First-principles data

DFT (r2SCAN) predicts that ScYS2 in R3m, no. 160 has a colour CIELAB (L*) of 76, a colour CIELAB (a*) of 2, a colour CIELAB (b*) of 37 and a colour CIELAB (C*) of 37. DFT (r2SCAN) predicts that MgNiSb in Pnma has a colour CIELAB (L*) of 72, a colour CIELAB (a*) of -8, a colour CIELAB (b*) of -1 and a colour CIELAB (C*) of 8.